Computed values

Crystal  Case  Functional  Remark  Result
CH₃OH(ads) → CH₂OH(ads) + H(ads) on Mo(110) at a F precoverage of 7.1 nm⁻²  1.12 nm² surface supercell  harmonic transition-state theory on r²SCAN+rVV10//rev-vdW-DF2  the same calculation in rev-vdW-DF2 missed its lab check on clean surfaces' barriers; the barrier may be too high, as the path starts above the reactants' lowest state; the layer rearranges into a higher form than its reference, and a lower one may exist; any barrier to entering the layer is left out  log10 of the reactive sticking coefficient at 300 °C, neglecting site blocking by the layer -3.2
reaction Ru(CH2CHCHCH2)(PhEt)* → Ru(CH2CHCHCH)(PhEt)* + H* on Ru(0001) precovered with 1.3 PhEt per nm²  1.59 nm² cell, PhEt: ethylbenzene  harmonic transition-state theory on RPBE//rev-vdW-DF2  may be too fast, as any rise to the separated fragments isn't counted  log10 of the reactive sticking coefficient at 300 °C, neglecting site blocking by the layer -16.2
dissociation of adsorbed O₂ into 2 adsorbed O atoms on Rh(111) at a Cl precoverage of 4.0 nm⁻²  1.01 nm² surface supercell  harmonic transition-state theory on r²SCAN+rVV10//rev-vdW-DF2  the same calculation in rev-vdW-DF2 missed its lab check on clean surfaces' barriers; any barrier to entering the layer is left out; the slab's lower magnetic state isn't used  log10 of the reactive sticking coefficient at 300 °C, neglecting site blocking by the layer 0.0
reaction HI* → H* + I* on Al-terminated θ-CuAl2(001) precovered with 10.9 F per nm²  1.46 nm² surface supercell  harmonic transition-state theory on rev-vdW-DF2  this method missed its lab check on clean surfaces' barriers; the layer has a lower arrangement that the search missed; the surface itself rearranges; counts from the reactant's rearranged layer; the top may be too high, as its layer is in a higher form than the reactant's; the search may have missed a lower arrangement of the layer; may include a further rebuilding of the surface; any barrier to entering the layer is left out; only an estimate, as no saddle converged  log10 of the reactive sticking coefficient at 300 °C, neglecting site blocking by the layer -2.3
reaction Al(EtCp)I2* → AlI2* + (EtCp)* on Al/Co-terminated CoAl(110)  -  harmonic transition-state theory on r²SCAN+rVV10//rev-vdW-DF2  the same calculation in rev-vdW-DF2 missed its lab check on barriers; the energy of spin polarization is rev-vdW-DF2's; the program warned about an electronic state; the barrier may be far too high, as the path may not begin at the reactant's lowest pose; the slab's lower magnetic state isn't used  log₁₀ of the surface reaction probability per collision from the gas phase at 300 °C 0.0
reaction Ir(EtCp)(cod)* → Ir(cyclo[CCH2CH2CHCHCH2CH2CH])(EtCp)* + H* on Ir(111) precovered with 0.6 (EtCp) per nm²  1.61 nm² cell, cod: 1,5-cyclooctadiene  harmonic transition-state theory on rev-vdW-DF2  this method missed its lab check on clean surfaces' barriers; any barrier to entering the layer is left out; may be too fast, as any rise to the separated fragments isn't counted  log10 of the reactive sticking coefficient at 300 °C, neglecting site blocking by the layer 0.0
reaction Ti(N(CH3)2)4* → Ti(CH3NCH2)(N(CH3)2)3* + H* on Si-terminated C54-TiSi2(111) precovered with 17.6 Ti per nm²  1.82 nm² surface supercell  harmonic transition-state theory on rev-vdW-DF2  this method missed its lab check on clean surfaces' barriers; the barrier may be too high, as the path starts above the reactants' lowest state; the program warned about an electronic state; may be too fast, as any rise to the separated fragments isn't counted  log₁₀ of the surface reaction probability per collision from the gas phase at 300 °C 0.0